Computed values

Calculations on a Ga atom (neighbours O at 1.88, 1.91 and 1.91 Å; nearest metal Ga at 3.00 Å; 3.88 Å from the defect) with the most spin in its sphere at an O vacancy holding one H (charge 0; as H on metal; the missing O was bonded to 3 Ga; nearest metals Ga at 1.9 Å, Ga at 2.1 Å, Ga at 2.1 Å, Ga at 3.1 Å and Ga at 3.6 Å) in Ga₂O₃ (amorphous) with HSE06 on r2SCAN geometries (remark: not checked against measurements; a learned potential made the glass; this method's Ga and In couplings were 30 to 70% too small in two measured radicals; the isotropic part lacks core polarization; this form is never the stable one in HSE06) yield an isotropic hyperfine coupling a_iso of gallium-69 of 4485 MHz, a principal ⁶⁹Ga hyperfine coupling constant of smallest magnitude of 4423 MHz, a ⁶⁹Ga HFC tensor principal value of intermediate magnitude of 4426 MHz and a ⁶⁹Ga hyperfine principal value (largest in magnitude) of 4606 MHz.
With DFT (r2SCAN), we obtain for He at a vacancy trap on the Ti sublattice of orthorhombic titanium disilicide (space group Cmcm) (10-fold Si-coordinated He, E_f(V_Ti) included, relative to He(g) and removed Ti in its elemental phase) (remark: not checked against measurements) a dissolution energy neglecting zero-point vibrations of 4.08 eV and a dissolution energy including zero-point vibrational energy of 4.17 eV.